Relaxed structures from a DFT study of the aqueous cleavage of the Si-O bond of Si(OH)2-O in the ring Si(OH)2O(SiH2O)4 (a cluster model of SiO2) by HF with HCl; 3 further explicit waters, its parts already together

They can include metastable forms and fragments. Learned potentials proposed many of the starting structures.

The reactants' complex (1 Cl, 1 F, 18 H, 10 O and 5 Si atoms, singlet), relaxed in B3LYP-D4 in a continuum of water:
35
pbc="F F F"
O -0.335 -0.575 0.247
Si -1.422 0.577 -0.205
O -2.547 0.853 0.929
O -0.531 1.901 -0.497
Si 0.857 2.591 -1.021
O 2.129 1.595 -0.683
Si 2.784 0.185 -1.246
O 1.797 -0.44 -2.381
Si 0.819 -1.581 -3.026
O -0.611 -0.895 -3.416
Si -2.137 -0.411 -3.086
O -2.224 0.12 -1.536
F -1.399 -2.861 1.018
Cl -1.511 0.698 3.857
O -2.256 -2.261 3.183
O 2.674 1.728 2.137
O 1.006 -0.141 2.461
H -0.688 -1.479 0.441
H -2.264 0.882 1.876
H 1.069 3.837 -0.266
H 0.771 2.808 -2.478
H 4.085 0.502 -1.865
H 2.925 -0.738 -0.104
H 0.611 -2.665 -2.044
H 1.435 -2.071 -4.273
H -3.064 -1.55 -3.231
H -2.474 0.701 -3.994
H 0.228 0.168 3.029
H 2.645 1.872 1.17
H -1.779 -2.602 1.944
H -2.041 -1.321 3.414
H 2.388 2.568 2.533
H -3.225 -2.318 3.201
H 1.68 0.651 2.363
H 0.604 -0.325 1.552

The products' complex (1 Cl, 1 F, 18 H, 10 O and 5 Si atoms, singlet), relaxed in B3LYP-D4 in a continuum of water:
35
pbc="F F F"
O -1.462 0.545 -0.779
Si -0.385 1.723 -1.017
O 1.104 1.19 -1.422
O -0.338 2.671 0.281
Si -1.082 3.271 1.619
O -2.569 2.615 1.759
Si -3.565 1.318 1.848
O -2.731 -0.019 2.274
Si -1.447 -1.022 2.19
O -0.071 -0.133 2.184
Si 1.559 -0.048 2.056
O 2.026 -0.361 0.502
F -0.825 2.617 -2.276
Cl -1.057 -1.979 -2.524
O 1.386 -2.672 -0.647
O 3.185 -2.059 -2.6
O 1.405 -0.503 -3.427
H -1.403 -0.284 -1.318
H 1.559 0.639 -0.718
H -0.257 2.937 2.793
H -1.237 4.727 1.443
H -4.559 1.584 2.905
H -4.211 1.116 0.537
H -1.522 -1.85 0.972
H -1.465 -1.861 3.407
H 1.985 1.332 2.34
H 2.165 -1.035 2.976
H 1.27 -3.463 -0.098
H 2.195 -1.146 -3.142
H 0.541 -2.553 -1.142
H 1.811 -1.261 0.119
H 2.665 -2.474 -1.869
H 0.555 -1.025 -3.258
H 3.397 -2.774 -3.221
H 1.375 0.237 -2.745

An intermediate (1 Cl, 1 F, 18 H, 10 O and 5 Si atoms, singlet), relaxed in B3LYP-D4 in a continuum of water:
35
pbc="F F F"
O 1.289 1.355 -0.166
Si 0.314 0.002 0.058
O -0.791 1.054 1.124
O 0.552 -0.94 1.388
Si 1.458 -2.229 1.83
O 0.888 -3.596 1.128
Si -0.186 -4.242 0.075
O 0.359 -4.09 -1.459
Si 0.298 -3.312 -2.897
O -0.837 -2.134 -2.852
Si -1.223 -0.579 -2.515
O -0.986 -0.215 -0.936
F 1.336 -0.95 -0.922
Cl 1.171 4.937 2.457
O 0.333 2.04 3.227
O -2.033 3.119 -0.138
O 0.501 3.784 -0.162
H 0.869 2.823 -0.159
H -0.378 1.454 1.964
H 2.868 -2.048 1.432
H 1.327 -2.374 3.293
H -0.295 -5.68 0.381
H -1.481 -3.54 0.202
H 1.628 -2.749 -3.2
H -0.118 -4.287 -3.925
H -2.662 -0.416 -2.789
H -0.398 0.315 -3.356
H 2.067 1.207 -0.726
H -1.325 1.757 0.674
H 0.592 2.98 3.057
H -0.249 2.07 4.003
H -2.451 2.94 -0.997
H -2.669 3.658 0.36
H 0.736 4.208 0.743
H -0.502 3.674 -0.194

An intermediate (1 Cl, 1 F, 18 H, 10 O and 5 Si atoms, singlet), relaxed in B3LYP-D4 in a continuum of water:
35
pbc="F F F"
O -0.786 -2.316 1.876
Si -0.015 -1.615 0.56
O -0.955 -1.154 -0.775
O 1.627 -1.347 0.57
Si 2.974 -1.504 -0.328
O 2.821 -0.657 -1.728
Si 2.158 0.467 -2.699
O 1.367 1.612 -1.787
Si 1.794 2.606 -0.524
O 1.776 1.743 0.858
Si 0.813 0.99 1.962
O -0.288 -0.005 1.259
F 0.2 -3.161 -0.17
Cl -3.454 2.551 -0.593
O -1.299 1.024 -1.901
O -2.695 0.717 1.636
O -3.513 -1.672 1.924
H -0.778 -3.285 1.844
H -1.074 -1.855 -1.435
H 3.229 -2.912 -0.694
H 4.094 -0.936 0.447
H 1.133 -0.14 -3.566
H 3.237 1.125 -3.459
H 0.786 3.681 -0.485
H 3.167 3.096 -0.747
H 0.022 2.033 2.652
H 1.696 0.282 2.905
H -3.939 -2.086 1.157
H -3.027 1.282 0.867
H -0.405 1.45 -1.887
H -1.987 1.616 -1.437
H -3.187 -0.187 1.687
H -1.709 0.461 1.451
H -1.192 0.114 -1.372
H -2.59 -2.024 1.934

An intermediate (1 Cl, 1 F, 18 H, 10 O and 5 Si atoms, singlet), relaxed in B3LYP-D4 in a continuum of water:
35
pbc="F F F"
O -1.447 -0.303 0.627
Si -1.852 -0.388 -0.999
O -3.142 0.454 -1.594
O -0.744 -1.043 -2.032
Si 0.03 -2.453 -2.323
O 0.741 -2.994 -0.949
Si 1.247 -2.835 0.593
O 2.009 -1.384 0.793
Si 2.773 -0.227 -0.1
O 1.727 0.408 -1.177
Si 0.652 1.407 -1.873
O -0.867 1.224 -1.175
F -2.71 -1.828 -0.782
Cl -1.345 3.613 2.773
O 0.165 1.279 1.801
O -1.95 3.287 -0.245
O 1.458 -0.219 3.428
H -1.805 -1.008 1.187
H -3.965 -0.056 -1.635
H 1.076 -2.177 -3.326
H -0.913 -3.489 -2.787
H 0.1 -2.859 1.519
H 2.208 -3.919 0.872
H 3.241 0.808 0.839
H 3.878 -0.846 -0.857
H 0.58 1.118 -3.311
H 1.007 2.812 -1.597
H -2.912 3.226 -0.354
H -1.801 3.412 0.729
H -0.499 0.65 1.337
H 0.655 0.752 2.531
H -0.346 2.064 2.202
H -1.321 2.079 -0.763
H 2.187 0.212 3.902
H 1.884 -0.775 2.748

An intermediate (1 Cl, 1 F, 18 H, 10 O and 5 Si atoms, singlet), relaxed in B3LYP-D4 in a continuum of water:
35
pbc="F F F"
O -1.001 -2.325 1.956
Si -0.125 -1.523 0.813
O -0.916 -0.739 -0.482
O 1.484 -1.221 0.99
Si 2.891 -1.495 0.196
O 2.754 -0.995 -1.358
Si 2.186 0.075 -2.457
O 1.516 1.366 -1.703
Si 1.665 2.502 -0.533
O 1.441 1.809 0.928
Si 0.688 1.202 2.23
O -0.435 0.028 1.784
F 0.091 -2.875 -0.166
Cl -4.448 1.746 0.572
O -1.647 1.608 -0.605
O -2.722 0.346 2.654
O -1.515 -1.882 -2.681
H -1.142 -3.265 1.769
H -1.235 0.289 -0.516
H 3.22 -2.933 0.182
H 3.927 -0.701 0.883
H 1.136 -0.569 -3.267
H 3.32 0.523 -3.289
H 0.656 3.548 -0.771
H 3.039 3.045 -0.553
H -0.132 2.241 2.88
H 1.683 0.623 3.142
H -2.295 -1.46 -3.076
H -3.121 -0.519 2.845
H -1.671 1.894 -1.532
H -2.583 1.691 -0.269
H -3.323 0.782 1.985
H -1.446 0.161 2.144
H -1.132 -1.221 -1.364
H -0.805 -1.757 -3.333
